Simulation summary

r2SCAN+rVV10 run on trigonal Zr2SnSe5 (zirconium tin selenide) (P3m1) finished: shear modulus = 19 GPa, Young's modulus = 46 GPa
r2SCAN+rVV10 run on triclinic Co2Zr2TaN5 (cobalt zirconium tantalum nitride) (P1) finished: density = 8.36 g/cm³, energy above competing phases = 76 meV/atom, cohesive energy = 6.58 eV/atom